First-principles data

According to PBEsol on HSE06 geometries, Au on Ga's site in wurtzite GaN [P63mc] (charge 0, spin 1, about Cs symmetry, nucleus: Ga with 4 N at 1.93 to 1.95 Å, 3.34 Å from the atom with the most spin) (remark: the ground state is unsure) has a quadrupole coupling eQVzz/h of ⁶⁹Ga of 6.34 MHz and a net spin on the atom (in its Voronoi cell) of 0.004 electrons.
According to LAK on r2SCAN geometries, an O atom (bonded to 2 In and 2 Zn; 2.62 Å from the defect) at an O vacancy holding one H (charge -1; as H on metal; the missing O was bonded to 2 In and 2 Zn; nearest metals In at 1.7 Å, Zn at 1.9 Å, In at 2.1 Å, Zn at 2.4 Å and Ga at 3.4 Å) in InGaZnO4 (amorphous, quench rate = 3 K/ps) (remark: such values missed their lab check; a learned potential made the glass; it may ionize in a larger cell; metals trap two of the electrons, and in HSE06 such forms are almost never as stable as charge +1) has a quadrupole coupling C_Q of ¹⁷O of 2.29 MHz.
At the rev-vdW-DF2 level, Rh(PF3) adsorbed on silicon-terminated RhSi(011) with the MnP structure (lattice axes b < a < c) and a precoverage of 15.2 Si per nm² (lateral cell area: 1.58 nm²) shows a shortest bond from adsorbate Rh to surface Si of 2.32 Å, a Rh-P bond length within the adsorbate of 2.22 Å and a longest F-P bond length within the adsorbate of 1.59 Å.
At the r²SCAN level, an O atom (bonded to 4 In; 2.83 Å from the defect) at interstitial H (charge -1; as H on metal; nearest metals In at 1.9 Å, In at 2.0 Å, Ga at 2.7 Å, In at 3.2 Å and In at 3.2 Å) in indium gallium oxide (amorphous, 3 In per 1 Ga) (remark: not checked against measurements; a learned potential made the glass; usually not the lowest form at this charge; includes a lasting rearrangement of the glass; without the cell's charged background, about 0.2 eV higher per unit of positive charge; with the core hole its sign may differ) shows an initial-state O 1s binding-energy shift (relative to its element's mean in the defect-free film) of 0.40 eV and an initial-state O 1s binding-energy shift (relative to the same atom without the defect) of 0.03 eV.
According to RPBE, VN [#225] (sheared along [11-2] on (111), cell otherwise free to relax) (remark: not checked against measurements; in r2SCAN the structure is unstable, or nearly so, even before it's strained; another distortion may set in much earlier; earlier instabilities weren't tested) has an engineering shear strain at the peak stress of 49 %.
According to PBE0-D3(BJ)//ωB97X-D3(BJ), the insertion channel of the gas-phase SiCl2 + RhCl(PF3)2 reaction leading to Rh(SiCl3)(PF3)2 (remark: the same calculation in ωB97M-V missed its lab check on transition metals' reaction enthalpies; the bond is only partly broken in the product) has a reaction enthalpy at 298 K of -238.7 kJ/mol.
At the level of a collision-limit estimate on PBE0-D3(BJ), the gas-phase reaction MoCl3(NMe2)2 → MoCl3(NMe2) + NMe2 (remark: not checked against measurements) shows a log10 of an upper bound on the high-pressure rate constant in s⁻¹ (200 °C) of -0.6 and a log10 of an upper bound on the high-pressure rate constant in s⁻¹ (300 °C) of 2.8.
According to HSE06 on r2SCAN geometries, LiF [#225] ([111] tensile deformation with full transverse and shear relaxation) (remark: past the first instability in r2SCAN; on a coarse k-mesh that may miss the band edges) has a band gap (at r2SCAN's highest stress) of 6.50 eV.